formula, space group, case, method, remark, result
LaAlO₃ in its perovskite form, -, "(001) film at 0% biaxial strain, space group C2/c, pseudocubic axes a ≤ b", PBEsol on r²SCAN+rVV10 geometries, not checked against measurements; its symmetry isn't settled, mean O Born charge Z* parallel to a -2.45 e; mean oxygen dynamical effective charge along the b axis -2.45 e; average c-axis Born charge of oxygen -2.46 e
"GaN(0001), with H on three in four of the top Ga atoms", -, "band of the bend of GaH bonded to three N (9 modes per cell), 1.0 nm² cell", PBEsol, the slab has an unscreened polarization field, ω_harm (intensity-weighted mean) 526 cm⁻¹
Sn-substituted perovskite BaTiO₃ (1 Sn on Ti sites per 8 formula units), -, "stress-free, space group R3m, pseudocubic axes a ≤ b ≤ c", r²SCAN+rVV10, not checked against measurements, "cell parameter a 4.021 angstrom; length of lattice vector b 4.021 angstrom; lattice parameter c 4.021 angstrom; volume per formula unit 65.00 Å³; ⟨B–X–B⟩ angle (B = octahedral cation, X = bridging anion) 173.3 deg; largest cell-angle deviation Δθ_max from 90° 0.1 deg"
scandium trialuminide (Al₃Sc), No. 221, "point defect Alᵢ, in an open site, not as a dumbbell, lowest such form found", r²SCAN + dilute-defect thermodynamics, not checked against measurements, "effective defect formation energy E_f,eff from the local Arrhenius slope of concentration at 300 °C, stoichiometric compound 3.09 eV; Arrhenius formation energy at 300 °C in Al-rich material (0.2 at.% excess Al) 2.66 eV; Arrhenius formation energy at 300 °C in Sc-rich material (0.2 at.% excess Sc) 3.53 eV"
RuAl, Pm-3m, "free-standing 1.12 nm thick (111) film, 13 atomic layers, both faces Al-terminated, with 6.5 H atoms/nm² adsorbed in an ordered layer on the top face", r2SCAN, -, adsorption height of H relative to the highest film atom 0.87 angstrom; minimum distance between adsorbed H and its nearest Ru neighbor 1.68 angstrom; minimum distance between adsorbed H and its nearest Al neighbor 2.01 angstrom
4H-silicon carbide, -, "point defect Vac_{C}, on the quasi-cubic site of C, net spin 1 μB at charge +1 and 0 μB at charge 0, in a metastable form at charge 0", DD-r²SCAN, "a lower electronic state was found; from an extrapolated curve; such barriers missed their lab check, and real ones can be far lower", classical electron capture barrier at charge +1 from the configuration coordinate diagram 0.36 eV
"Si(100)-(2×1), with one H on each dimer atom", -, "reaction HfCp2Cl2 → Hf(C5H5)2Cl* + Cl* (opening one of the surface's Si-Si bonds; HfCp2Cl2 = dichlorobis(cyclopentadienyl)hafnium), 1.18 nm² cell, gas at 10 Pa", transition-state theory on r²SCAN+rVV10, this method missed its lab check on sticking probabilities; a lower path may exist; the saddle may be that of another motion; with estimated vibrations, log10 of the pre-exponential factor for the reaction from the adsorbed state in s⁻¹ at 250 °C 12.1; log10 of the rate constant from the adsorbed state in s⁻¹ at 250 °C -9.5
"(Ca, Ti)-codoped w-GaN with Ca on 8.33% and Ti on 8.33% of cation sites", -, "stress-free, one quasi-random Ga40Ca4Ti4N48 cell, single domain", PBEsol, not checked against measurements, elastic constant C11 288 GPa; elastic constant C12 127 GPa; elastic constant C13 102 GPa; elastic constant C33 288 GPa; elastic constant C44 76 GPa
rutile (001) TiO₂/ZrO₂ SL, -, "2 and 1 cation planes in turn, stress-free, space group C2/c, the ideal rutile cell's axes a ≤ b, single domain at 0 K and fixed strain", PBEsol, the same calculation in r2SCAN+rVV10 missed its lab check; the rutile cell can't hold a distortion that may lower it; undoped rutile TiO2 comes out much too soft, orientationally averaged static dielectric constant 130; static permittivity ε⊥ perpendicular to the layers 112; static dielectric constant along a 139; static εr along b 139; static dielectric tensor component εcc 112
(2×1)-reconstructed Si₀.₅Ge₀.₅(100) surface with each dimer atom capped by a single H, -, "band of the bend of SiH bonded to two Ge and Si (2 modes per cell) at the reacting site before the step Si-H* + MoO2Cl2 → Si-MoO2Cl* + HCl, 1.2 nm² cell", r²SCAN+rVV10, one random arrangement of the alloy, harmonic frequency ω of the band's lowest-frequency mode 602 cm⁻¹; highest harmonic frequency in the band 619 cm⁻¹
Al1 Pt1, No. 198, "freestanding 1.5-nm-diameter nanowire oriented along the [110] direction, 84 atoms per repeat, as Al42Pt42, 300 K, current along the wire, by projection on atomic spheres", r2SCAN, "magnetic here, unlike the bulk, perhaps spuriously; functionals differ widely on its moments; the k-mesh may miscount a channel", fraction of the ballistic conductance carried by undercoordinated atoms 64.0 %
reaction of H₃PO₄ with Si(OSiH₃)₂Cl–OSiH₃ (model compound for SiO₂) that cleaves the Si–O linkage in aqueous solution, -, "3 further explicit waters, etchant at 1 mol/L, associative path", LC-ωPBE-D3(BJ)/SMD//B3LYP-D4, this method missed its lab check; the change with temperature is unreliable, decadic logarithm of the Eyring–Polanyi rate per bond in s⁻¹ at 80 °C with etchant at 1 mol dm⁻³ 0.1; decadic logarithm of the Eyring–Polanyi rate per bond in s⁻¹ at 160 °C with etchant at 1 mol dm⁻³ 0.2
[Co(C₂H₃O₂)(H₂O)₅]2+ in water, -, "octahedral, singlet, ligand bound by 1 carboxyl O; ligand, in any protonation state: acetate", B3LYP-D4/C-PCM with no outer waters, -, oxygen–hydrogen bond length for the most positive hydrogen 0.975 angstrom; ZPE correction 476.8 kJ/mol; coordination number of Co 6
OH-terminated a-MoO₃ (4.1 OH/nm²) as a model for molybdenum native oxide, -, "HfCl4 adsorbed on a full inhibitor layer of 3-hexyne (bound by hexyne + H* → C6H11*; 2.7 per nm²), less one molecule per cell,, 1.46 nm² cell", transition-state theory on HSE06-D3(BJ)//r²SCAN+rVV10, not checked against measurements; one patch of a glass that a learned potential made; with estimated vibrations, Arrhenius activation energy of molecular desorption at 250 °C 1.06 eV; decadic logarithm of the molecular desorption rate constant in s⁻¹ at 150 °C 5.1; decadic logarithm of the molecular desorption rate constant in s⁻¹ at 250 °C 7.6; decadic logarithm of the molecular desorption rate constant in s⁻¹ at 350 °C 9.2
gas-phase dissociative electron attachment e⁻ + TMDSO → (CH3)2SiHOSiH(CH2)CH3⁻ + H, -, "parent molecule: 1,1,3,3-tetramethyldisiloxane", r²SCAN-D4//ωB97X-D3(BJ), not checked against measurements, thermodynamic energy threshold E_thr at 0 K 2.92 eV
gas-phase reaction GeH3(OtBu) → GeH3 + OtBu, -, -, a collision-limit estimate on PBE0-D3(BJ), not checked against measurements, "maximum possible log10 k∞ at 200 °C, k∞ in s⁻¹ -19.6; maximum possible log10 k∞ at 300 °C, k∞ in s⁻¹ -13.0; maximum possible log10 k∞ at 400 °C, k∞ in s⁻¹ -8.3"
ionizing collision of an electron with a free GaHBr molecule producing GaH + Br⁺ + 2e, -, -, B2GP-PLYP-D3(BJ)//ωB97X-D3(BJ), not checked against measurements, thermodynamic energy threshold E_thr at 0 K 14.07 eV
gas-phase reaction GeH3(NCO) → GeH3 + NCO, -, -, PBE0-D3(BJ), -, "r(Ge-N), leaving ligand, reactant geometry 1.831 angstrom; Σ(Wiberg-Mayer bond orders) to the leaving ligand 0.80; relaxed stretching force constant of the bond being broken 305 N/m; net Bader charge on the leaving group in the reactant -0.66 e; electronic dissociation energy with fragments kept at their geometries in the reactant 417 kJ/mol"
amorphous SiO₂ with 4.1 OH/nm², -, "band of the bend of SiH bonded to two Cl and O (the lower in wavenumber of 2 such; one mode per cell) at the reacting site after the step O-H* + SiHCl3 → O-SiHCl2* + HCl, 1.5 nm² cell", PBEsol, "not checked against measurements; one small patch, and a learned potential made the glass; the product may have lower forms", IR intensity per cell with the field normal to the surface 23 km/mol
transition state of the gas-phase ligand metathesis of InCl₃ with Al(C₂H₅)₃ yielding In(C₂H₅)Cl₂ and Al(C₂H₅)₂Cl, -, singlet path, ωB97X-D3(BJ), -, interatomic distance R(In-Cl) of the cleaving bond 2.68 angstrom; Mayer bond order (MBO) of the In–Cl bond being broken 0.31; interatomic distance R(Al-C) of the cleaving bond 3.26 angstrom; Mayer bond order (MBO) of the Al–C bond being broken 0.04; r(In–C) for the bond being formed 2.15 angstrom; MBO of the forming In–C bond 0.97
amorphous InGaZnO₄, -, "O atom (bonded to 1 In and 2 Ga; 3.21 Å from the defect) at interstitial H (charge -1; as a hydroxyl; nearest metals Zn at 2.2 Å, Zn at 2.4 Å, In at 2.8 Å, Ga at 2.9 Å and Zn at 3.1 Å)", r2SCAN, "not checked against measurements; a learned potential made the glass; metals trap two of the electrons, and in HSE06 such forms are almost never as stable as charge +1; includes a lasting rearrangement of the glass; without the cell's charged background, about 0.2 eV higher per unit of positive charge; with the core hole its sign may differ", "O 1s binding energy shift in the initial-state approximation, relative to the O mean in the pristine film 0.60 eV; initial-state O 1s core-level shift (CLS) from the same atom's binding energy in the pristine structure 0.60 eV"
In_W point defect in suspended monolayer 2H-WSe₂, -, -, rev-vdW-DF2, such values missed their lab check, charge-state transition level (1-/2-) referenced to the VBM 1.77 eV; charge-state transition level (1-/2-) under the CBM -0.17 eV; defect level ε(-1/-2) with respect to the vacuum level -3.54 eV
Br + Nb system (two neutral atoms in free space), -, "lowest electronic state found, head-on collision, by centre-of-mass energy", scalar-relativistic ωB97M-V, not checked against measurements, minimum interatomic separation R_min in a collision at 1000 eV 0.630 angstrom; minimum interatomic separation R_min in a collision at 3000 eV 0.4529 angstrom
the 180° domain wall on (31-40) in wurtzite CuBr, -, "an IDB* with a kink every 3½ cells, whose step moves those kinks, at -3% biaxial strain across the polar axis", PBEsol, not checked against measurements, polarization change across the domain wall 68.8 μC cm⁻²
gaseous Mg(NH2)(OiPr), -, name: amido(isopropoxo)magnesium, binary-encounter-Bethe (BEB) theory on Hartree-Fock orbitals with an ωB97M-V threshold, not checked against measurements, total ionisation cross section σ_ion for 10 eV electrons 0.177 Å²; total ionisation cross section σ_ion for 12 eV electrons 0.712 Å²; total ionisation cross section σ_ion for 15 eV electrons 2.05 Å²; total ionisation cross section σ_ion for 20 eV electrons 5.28 Å²; total ionisation cross section σ_ion for 30 eV electrons 9.96 Å²; total ionisation cross section σ_ion for 50 eV electrons 13.9 Å²
aluminum nitride (AlN), -, "Vac_{N}-Hᵢ, charge -2", r2SCAN, the vacancy's electrons may be shared out unevenly, mean Bader charge on 2 Al atoms at 1.4 Å from the defect centre 2.25 e; mean Bader charge on 2 Al atoms at 2.5 Å from the defect centre 1.15 e; QTAIM charge of a single N atom 2.5 Å away from the defect centre -2.39 e; mean Bader charge on 3 N atoms at 2.6 Å from the defect centre -2.40 e; QTAIM charge of a single Al atom 2.6 Å away from the defect centre 2.39 e; QTAIM charge of a single Al atom 2.7 Å away from the defect centre 2.40 e
Co + Os system (two neutral atoms in free space), -, "lowest electronic state found, relative to the separate atoms", scalar-relativistic CCSD(T), "not checked against measurements; lacks spin-orbit coupling, which matters here; less sure, as one determinant describes the pair poorly", pair interaction energy at an interatomic distance of 1.6 Å 4.673 eV; pair interaction energy at an interatomic distance of 1.8 Å -0.076 eV; pair interaction energy at an interatomic distance of 2 Å -1.545 eV
gas-phase reaction SiCl → Si + Cl, -, -, CCSD(T)//PBE0-D3(BJ), -, ΔH_diss(298 K) of the bond 413.7 kJ/mol
dissociation of adsorbed SiH₃ into adsorbed SiH₂ and H on the Ni/Si-terminated NiSi(111) surface, -, -, harmonic transition-state theory on r²SCAN+rVV10//rev-vdW-DF2, the same calculation in rev-vdW-DF2 missed its lab check on barriers, "log10 k_fwd (s⁻¹) at 200 °C 9.4; log10 k_fwd (s⁻¹) at 300 °C 9.9; log10 k_fwd (s⁻¹) at 400 °C 10.3; lg(k_rev/s⁻¹) at 300 °C, site-normalised, unit coverages 5.9"
"fluorinated anatase TiO2(101), with 10.3 F per nm²", -, "reaction Ti(acac)2* + F* + Hacac(g) → Ti(acac)3* + HF(g) at a top Ti atom (originally bonded to 4 O and 2 F), 1.16 nm² cell", RPBE//r²SCAN+rVV10, not checked against measurements; a state may be metastable; crowded by its periodic images, reaction energy of ligand uptake 1.86 eV
CHC adsorbed on Rh(211), -, -, r²SCAN+rVV10//rev-vdW-DF2, the same calculation in rev-vdW-DF2 missed its lab check; the slab's lower magnetic state isn't used, "E_f (vs. CH₄(g), H₂(g)) 1.59 eV"
MoOBr₂_ads on molybdenum (110), -, -, optB88-vdW//rev-vdW-DF2, "the same calculation in rev-vdW-DF2 missed its lab check; some starts fell apart, so it may be short-lived", "adsorption energy (negative values indicate binding) -5.15 eV; formation energy relative to Mo(s), HBr(g), H₂O(g) and H₂(g) -4.53 eV"